intermetallic Ti2CuAu (space group P4mm, #99)
functional: r²SCAN
number of interstitial electrons per formula unit: 0.13

intermetallic Y7Pt2Bi2 (space group Imm2, #44)
functional: r²SCAN
electric field gradient Vzz at Pt: 27.0 ×10²¹ V/m²
Pt quadrupolar asymmetry parameter ηQ: 0.50

intermetallic LiGdAu2 (space group P63/mmc, #194), 197Au Mössbauer parameters
functional: r²SCAN
Mössbauer quadrupole splitting of gold: -0.63 mm/s
electric field gradient Vzz at Au: -5.90 ×10²¹ V/m²
Au quadrupolar asymmetry parameter ηQ: 0.14

MnInO3 (space group P-1)
functional: r²SCAN + SOC
Mn orbital magnetic moment (spin quantization axis along [−0.80 1 −0.52]): -0.022 μB
Mn orbital magnetic moment (spin quantization axis along [−0.26 −0.01 1]): -0.003 μB

ZrTi2N4 (zirconium titanium nitride) (space group Cmcm, #63), n-type carriers
functional: r²SCAN + SOC
remark: The undoped crystal's own electrons and holes change the coefficient by 10 μV/K or more up to 10²⁰ per cm³ at 300 K, up to 10²¹ at 600 K and up to 10²¹ at 900 K, and the second set's often at heavier doping and lower temperature too. Those values, of which some even have their sign reversed, hang on the overlap, and on giving electrons and holes the same relaxation time. r2SCAN can close a real gap. HSE06 gives these bands no gap
highest power factor normalised by the relaxation time at room temperature: 0.95 ×10¹⁰ W/(m K² s)

C11H16Cl2HgN4 (space group P-1, #2)
functional: r²SCAN+rVV10
electric field gradient Vzz at Hg: 22.4 ×10²¹ V/m²
Hg quadrupolar asymmetry parameter ηQ: 0.64
absolute value of the nuclear quadrupole coupling constant of mercury: 210 MHz
frequency of the uppermost Hg NQR line: 112 MHz

CrNi14Sb (space group P4/mmm)
functional: r²SCAN + SOC
magnetocrystalline anisotropy constant: 0.18 MJ/m³
magnetic anisotropy energy (MAE): 0.015 meV per magnetic atom
μ₀H_a: 1.5 T
hardness parameter κ: 1.57
theoretical limit of the magnetic energy product (BH)_max: 18 kJ/m³

spinel ZFO (space group Fd-3m, #227)
functional: r²SCANh
spin magnetic moment of Fe: 4.01 μB
spin magnetic moment of O: 0.30 μB
observed: ordered moment 4 μB (for Fe, 4.2 K)

PrCo4B4 (space group P42/n)
functional: r²SCAN
absolute value of the nuclear quadrupole coupling constant of boron: 1.12 MHz
frequency of the uppermost B NQR line: 0.566 MHz

MgNi2Pt9 (space group P4/mmm)
functional: r²SCAN + SOC
magnetocrystalline anisotropy constant: 1.15 MJ/m³
magnetic anisotropy energy (MAE): 0.63 meV per magnetic atom

Mg2HfO4 (magnesium hafnium oxide) (space group C2/m, #12), Al incorporated on the Hf sublattice, growth conditions giving the lowest defect formation energy
functional: r²SCAN with HSE06 band edges
remark: further charges may be stable
E_form at the VBM (q = 0): 2.17 eV
E_form at the VBM (q = -1): 3.75 eV

intermetallic Ti8In (space group I4/mmm, #139)
functional: r²SCAN
number of interstitial electrons per formula unit: 0.25